DFT results

Compound, Case, Functional, Result
gas-phase oxidative-addition pathway from Ru(CO)4 + HCl to RuHCl(CO)4, -, ωB97X-D3(BJ), "q(Ru) (Hirshfeld, reactant 1) 0.13 e; length of the chlorine–hydrogen bond that reacts in the second reactant 1.28 Å; Cl–H Mayer bond order in the second reactant (reacting bond) 0.99; Hirshfeld charge of the chlorine atom in the second reactant -0.13 e"
gas-phase oxidative-addition pathway from RuCl2(CO)2 + NH3 to RuH(NH2)Cl2(CO)2, -, ωB97X-D3(BJ), "q(Ru) (Hirshfeld, reactant 1) 0.47 e; length of the nitrogen–hydrogen bond that reacts in the second reactant 1.01 Å; N–H Mayer bond order in the second reactant (reacting bond) 1.00; Hirshfeld charge of the nitrogen atom in the second reactant -0.33 e"
gas-phase addition of HCHO to RuO4 to form RuO2(HCOO)(OH), -, ωB97X-D3(BJ), "q(Ru) (Hirshfeld, reactant 1) 1.07 e; length of the hydrogen–carbon bond that reacts in the second reactant 1.12 Å; H–C Mayer bond order in the second reactant (reacting bond) 0.94"
gas-phase oxidative addition Ru(Me-amd)2(CO) + NH3 → RuH(Me-amd)2(NH2)(CO), "Me-amd: N,N'-dimethylacetamidinate", ωB97X-D3(BJ), "q(Ru) (Hirshfeld, reactant 1) 0.47 e; length of the nitrogen–hydrogen bond that reacts in the second reactant 1.01 Å; N–H Mayer bond order in the second reactant (reacting bond) 1.00; Hirshfeld charge of the nitrogen atom in the second reactant -0.33 e"
gas-phase oxidative addition Ru(PhEt) + NH3 → RuH(PhEt)(NH2), PhEt: ethylbenzene, ωB97X-V, "q(Ru) (Hirshfeld, reactant 1) 0.20 e"